DFT results

Formula	Case	Functional	Remark	Classical electron capture barrier at charge -3 from the configuration coordinate diagram [eV]	ΔE_b for e⁻ capture (Marcus), initial charge state -3 [eV]
monoclinic HfO₂	Hg dopant on a Hf site, net spin 1 μB at charge -3 and 0 μB at charge -4, in a metastable form at charge -4	HISS	one charge is never the lowest (negative U); one vibration describes it poorly; such barriers missed their lab check, and real ones can be far lower	0.59	0.15